formula	symmetry	functional	states at the Fermi level [per eV per atom]
tetragonal Pd<sub>7</sub>Zn	#139	DFT (r2SCAN)	1.25
tetragonal AlGa<sub>2</sub>Pd<sub>6</sub>	#136	DFT (r2SCAN)	0.31
W5Si3-type pentavanadium trisilicide	-	DFT (r2SCAN)	0.51
orthorhombic BaRh<sub>3</sub>Si<sub>6</sub>	#63	DFT (r2SCAN)	0.31
tetragonal InNbPd<sub>6</sub>	#123	DFT (r2SCAN)	0.16
monoclinic Co<sub>2</sub>RuSc<sub>8</sub>	#12	DFT (r2SCAN)	1.05
rhombohedral Co<sub>8</sub>Fe<sub>4</sub>GaSi<sub>3</sub>	#166	DFT (r2SCAN)	0.15
CaPtSi	P21/c	DFT (r2SCAN)	0.21
Y4Ni4Al	C2/m	DFT (r2SCAN)	0.79
orthorhombic CaCuGaSr	#38	DFT (r2SCAN)	0.70
tetragonal Co<sub>2</sub>P<sub>2</sub>Th	#129	DFT (r2SCAN)	0.29
monoclinic Ge<sub>3</sub>Se<sub>4</sub>	#12	DFT (r2SCAN)	0.33
Hf2AgGa3	Cm	DFT (r2SCAN)	0.35
tetragonal AlPd<sub>2</sub>Y<sub>5</sub>	#140	DFT (r2SCAN)	0.94
CaSc4Ir5	P4/mmm	DFT (r2SCAN)	0.24
orthorhombic RhRuY<sub>2</sub>Zn	#44	DFT (r2SCAN)	0.51